Simulation summary

cotunnite hafnium oxide, Gd substitutional on Hf (GdHf), 6.25% Gd | PBEsol | lattice parameter along the a axis: 5.552 Å | length of lattice vector b: 3.312 Å | c-axis lattice parameter: 6.481 Å | mean dopant–neighbour distance over the 9 closest atoms: 2.360 Å | ΔV_atom/V_atom: 1.450 %
Rb₂PBr₅, thin film exposing the (100) face, about 12 Å thick (on the ordered crystal's own axes) | r2SCAN | electron affinity: 3.36 eV
Pd₁₄CrV in P4/mmm, neutral Pd monovacancy (v_Pd) (site 2 of 5), 32-atom cell, from the pure elements | PET-OMat-S (machine-learned potential) | formation energy E_f: 1.15 eV
AlAg₂BSe₄ in I4̄, (100) surface plane, 8.6 Å film | HSE06 | computed band gap E_g: 1.80 eV